First-principles data

r2SCAN meta-GGA run on SnZnAgRu in F-43m finished: DOS within ~0.2 eV of E_F = 0.532 states/eV per atom, avg. Fermi velocity v_F = 6.155 10⁵ m/s